Simulation summary

Crystal  Space group  System  Functional  Result
α-copper(II) orthovanadate  P-1, #2  Ta_V, on 1 of 4 sublattice sites  r²SCAN  lattice constant a 5.161 Å; lattice constant b 5.443 Å; lattice constant c 6.557 Å; mean distance from the doped site to its 4 nearest neighbours 1.862 Å; change in volume per atom 2.751 %
Ni3B  P1  Cu substituting for Ni (next to 3 B and 10 Ni), 1 in 24  GGA-PBEsol  lattice constant a 4.136 Å; lattice constant b 6.250 Å; lattice constant c 6.263 Å; mean distance from the doped site to its 13 nearest neighbours 2.409 Å; change in volume per atom 0.314 %
Hf2Nb2TiC5  R3m, #160  Zr_Ti, on 1 of 4 sublattice sites  r²SCAN  lattice constant a 3.205 Å; lattice constant c 39.28 Å; mean distance from the doped site to its 6 nearest neighbours 2.285 Å; change in volume per atom 1.288 %
HfZrNi2Ge4  P4mm, #99  Y_Zr, on 1 of 4 sublattice sites  r²SCAN  lattice constant a 3.819 Å; lattice constant c 8.905 Å; mean distance from the doped site to its 12 nearest neighbours 2.959 Å; change in volume per atom 1.600 %